Simulation summary

TiSnS4 (space group P3m1), -2% biaxial strain in the (0001) plane
functional: r²SCAN+rVV10
energy relative to the unstrained cell: 9.725 meV/atom
mean in-plane stress, positive in tension: -3.757 GPa

Al6Sn5 (space group R-3c)
functional: DFT-PBEsol
lowest optical phonon at the zone centre (negative if imaginary): 12.24 cm⁻¹

BeCd3STe3 (space group R3m)
functional: TM
mean electron effective mass: 0.13 m_e

AlCsSi (space group P-6m2)
functional: WC
remark: without LO-TO splitting
highest zone-center phonon frequency: 429 cm-1

AlB2GaP4 (space group Amm2), biaxially strained by -3% in the (001) plane
functional: DFT-PBEsol
energy relative to the unstrained cell: 20.29 meV/atom
mean in-plane stress, positive in tension: -7.206 GPa

Li4N2Zn (space group R-3m)
functional: DFT (LDA)
hole mass (harmonic mean over directions): 1.151 m_e

Cd6SeS3Te2 (space group C2)
functional: BEEF-vdW
computed band gap: 0.49 eV

AuCsHgTe2 (space group Cmme)
functional: DFT-PBEsol
computed band gap: 0.68 eV